First-principles data

Crystal; Space group; Functional; Calculated direct band gap with SOC [eV]
MgHgZn2S4; I-42m; r2SCAN; 2.05
cubic perovskite PbTiO3; -; r2SCAN; 1.90
PbSO4; Pnma; r2SCAN+rVV10; 4.37
HgO2; C2/m; r2SCAN+rVV10; 1.54
AgSnO(AsO4); C2/c; r2SCAN; 1.18
Tl2CeSb2S6; C2/m; r2SCAN+rVV10; 0.63
AgBiSCl2; Cmcm; r2SCAN; 0.93
SrCa2WN4; Pbca; r2SCAN; 3.04
Au2O(SeO3)2; Pba2; r2SCAN+rVV10; 1.73
ZnSn2O5; Cmcm; r2SCAN; 1.84
β1-K2ThF6; -; r2SCAN; 7.26
BaSn2F6; C2/c; r2SCAN; 4.37